First-principles data

Hf3Sn2C2 [P-3m1]
functional: DFT-r2SCAN
enthalpy of formation: -0.8 eV atom⁻¹

CrSbSe3 [Pnma], neutral Sb vacancy, Sb-rich
functional: r²SCAN+rVV10
formation energy: 2.0 eV

V$_8$Sc$_{11}$C$_{19}$ [R3m]
functional: DFT-r2SCAN
K$_0$: 173 GPa

Sn$_2$IrCa [Immm]
functional: rev-vdW-DF2
volume: 24 Å³/atom

GaNi$_3$Mn$_2$ [C2/m]
functional: DFT-r2SCAN
largest site-resolved magnetic moment: 3.74 Bohr magnetons
saturation magnetisation μ_0M_s: 1.51 T
Fermi-level spin polarization magnitude: 9 %
energy by which FM order is favored over the best competing order: 25 meV per magnetic atom

InZr$_7$Hf$_2$C$_8$Sb [P$\bar{6}$m2]
functional: DFT-r2SCAN
elongation of the Wulff shape: 1
ECS flatness: 12.02
proportion of the equilibrium particle surface occupied by the dominant facet type: 86 %
mean surface energy of the equilibrium morphology: 0.56 J/m^2
equilibrium crystal shape (ECS) sphericity Ψ: 0.40

AlZn$_3$AsSe$_3$ [C222$_1$]
functional: DFT-r2SCAN
volume: 23 Å³/atom

SrCa(SO4)2 [P-1], (110) surface
functional: DFT-r2SCAN
surface formation energy: 0.4 J/m^2

GaTaNa$_{10}$P$_6$ [Cm]
functional: DFT-r2SCAN
magnetic moment: 0.0 μB/atom

Ba$_5$Ru$_8$O$_{28}$ [C2/m]
functional: DFT-r2SCAN
volume: 15 Å³/atom

NdKTe$_2$ [R$\bar{3}$m]
functional: DFT-r2SCAN
enthalpy of formation: -1.7 eV atom⁻¹

W12Po2Se11S11 [P3]
functional: a fit to the RPA's screening (on r²SCAN's bands)
inverse screening length: 1.33 Å⁻¹

Ga$_{24}$B$_8$N$_{31}$F [P1]
functional: DFT-HSE06
enthalpy of formation: -0.5 eV atom⁻¹

MgRbSb [P6$_3$/mmc]
functional: DFT-r2SCAN
density: 3.40 g/cm3
signed distance to the hull of all other phases (positive above): 117 meV/atom
E$_{coh}$: 2.29 eV atom⁻¹

Ca$_2$SrSbBO$_3$ [P6$_3$/mmc]
functional: DFT-r2SCAN
calculated minimum vertical gap between the valence and conduction bands: 2.64 eV

La$_2$BaO$_4$ [Cmcm]
functional: DFT-r2SCAN
density: 6.18 g/cm3
signed distance to the hull of all other phases (positive above): 40 meV/atom
E$_{coh}$: 6.43 eV atom⁻¹

Nb$_3$Zr$_5$N$_8$ [Im$\bar{3}$m]
functional: DFT-r2SCAN
magnetic moment: 0.0 μB/atom

ScCuTe [P4/nmm]
functional: r²SCAN+rVV10
magnetic moment: 0.0 μB/atom

Sc9Ti2Ta2C11 [P-1]
functional: DFT-r2SCAN
volume: 13 Å³/atom

In$_2$RbTe$_4$ [P$\bar{1}$]
functional: r²SCAN+rVV10
K$_0$: 13 GPa

FeCo3 [Pm-3m]
functional: DFT-r2SCAN
calculated VBM–CBM gap: 0.0 eV

Nb$_6$Ba$_4$O$_{13}$ [I4/mmm], (001) face
functional: DFT-r2SCAN
workfunction: 1.9 eV

TlIn$_2$Ga$_2$O$_{10}$As [R$\bar{3}$]
functional: G0W0 from r²SCAN
calculated E$_g$^QP (G₀W₀): 2.91 eV

LaLuB$_2$O$_6$ [Pmc2$_1$]
functional: DFT-r2SCAN
volume: 12 Å³/atom

Zn$_3$LaN$_3$ [P6$_3$/mmc], (20$\bar{2}$1) face
functional: DFT-r2SCAN
remark: may be polar
surface formation energy: 1.1 J/m^2

Li6PbCd2O6 [R-3]
functional: DFT-r2SCAN
K$_0$: 100 GPa

Hg$_8$Mg$_{23}$Bi$_2$Te$_{31}$ [Pm]
functional: HSEsol
enthalpy of formation: -0.7 eV atom⁻¹

Ta2Ru8Ga7Ge [Amm2]
functional: DFT-r2SCAN
calculated VBM–CBM gap: 0.0 eV

BaTeI [Immm], point defect Sb$_{Te}$
functional: r²SCAN+rVV10, against HSE06's band edges
deepest defect level measured from the nearest band edge: 0.65 eV
donor ionisation energy (E$_C$ − E$_D$): 0.95 eV

Ag2Cd2P3S9 [C2]
functional: DFT-HSE06
calculated VBM–CBM gap: 2.9 eV

MgBe4Ga2Si2N8 [P2/c]
functional: DFT-r2SCAN
density: 3.83 g/cm3
signed distance to the hull of all other phases (positive above): 129 meV/atom
E$_{coh}$: 5.17 eV atom⁻¹

SnPt$_3$Sc$_4$ [P4/mmm]
functional: DFT-r2SCAN
magnetic moment: 0.0 μB/atom